r2SCAN+rVV10 run on CuAs2Cl (R3m) finished: abs(CQ) for Cl = 3.07 MHz, highest Cl NQR frequency = 1.53 MHz
r2SCAN+U run on PbNiCr2O8 (P-3m1) finished: ⟨V_Bader⟩(Pb) = 20.3 Å3, ⟨V_Bader⟩(Ni) = 8.5 Å3, ⟨V_Bader⟩(Cr) = 7.2 Å3, ⟨V_Bader⟩(O) = 15.5 Å3
r²SCAN run on La(H2PO2)3 (P-1) finished: stiffness coefficient c45 = -2.5 GPa, stiffness coefficient c46 = -2.5 GPa, stiffness coefficient c56 = 1.2 GPa
r2SCAN+rVV10 shifted to the HSE06 gap run on C10H13NO5 (P-1) finished: principal refractive index at 589 nm (8° from b) = 1.58, 589 nm refractive index for polarization 31° off the c-axis = 1.73, refractive index at 589 nm for light polarized at 25° to a = 1.80
r²SCAN run on Ba5Ru2O9Cl2 (P6_3/mmc) finished: average QTAIM charge of Ba = 1.61 e, average QTAIM charge of Ru = 2.04 e, average QTAIM charge of O = -1.16 e, average QTAIM charge of Cl = -0.84 e
r²SCAN run on BiCoSe2 (R-3m) finished: real part ε1 of the complex permittivity for 633 nm light = 2.4, imaginary dielectric function ε2(633 nm) = 18
r²SCAN run on AgRuF6 (P-31c) finished: E_above_hull = 0.0 meV/atom, cohesive energy = 3.65 eV atom⁻¹, crystal density = 4.56 g/cc
r²SCAN run on La3NiPt2Zn3 (P-62m) finished: K0 = 84 GPa
r2SCAN+rVV10 run on Ba2AgP (R3m) finished: hole effective mass in the ab plane = 1.7 m_0, hole mass parallel to the c-axis = 1.7 m_0
r²SCAN run on ScRh3Sb2 (C2/m) finished: average QTAIM charge of Sc = 1.62 e, average QTAIM charge of Rh = -0.65 e, average QTAIM charge of Sb = 0.17 e
r²SCAN run on Ca3Be6(B3O10)(BO3)2F (P6_3/m) finished: ΔE(VB1–VB2) = 0.41 eV
r2SCAN+rVV10 run on K3Ag3CdBr8 (R-3m) finished: electron effective mass in the ab plane = 0.36 m_0, electron effective mass along the c axis = 0.40 m_0
r²SCAN run on Pr3Zn11 (Immm) finished: G = 37.0 GPa, Young's modulus of elasticity = 95.6 GPa, Poisson ratio (ν) = 0.29, crystal density = 7.24 g/cc, bulk modulus −V(∂P/∂V) = 76.1 GPa, elastic anisotropy (universal index) = 0.62
r²SCAN run on Ba3CuSb2O9 (C2/m) finished: spacing between the uppermost valence band and the next one of like spin = 0.45 eV
r2SCAN shifted to the HSE06 gap run on SrBr2·2H2O (C2/c) finished: direct absorption edge (α = 1 μm⁻¹) = 5.51 eV, computed offset of the absorption onset above the band gap = 0.06 eV, direct absorption edge (α = 10 μm⁻¹) = 6.31 eV, linear absorption coefficient (direct transitions, 589 nm) = 0.00 per μm, ideal PCE at 0.5 μm absorber thickness (direct transitions only) = 0.0 %
r²SCAN run on MoRu5 (Cm) finished: interband imaginary permittivity ε″ at 0.5 eV = 141, interband imaginary permittivity ε″ at 0.75 eV = 65, interband imaginary permittivity ε″ at 1 eV = 51, interband imaginary permittivity ε″ at 1.25 eV = 43, interband imaginary permittivity ε″ at 1.5 eV = 44, interband imaginary permittivity ε″ at 2 eV = 49